{"formula": "θ-CuAl2 with Ge substituted on Cu sites at the (112)[1-10] symmetric tilt grain boundary", "case": "one solute per 0.83 nm² of boundary area", "xc": "PBEsol", "remark": "not checked against measurements", "ΔE_seg for the lowest-energy segregation site, bulk CuAl2 substitutional reference (negative = attractive) [eV]": -0.02}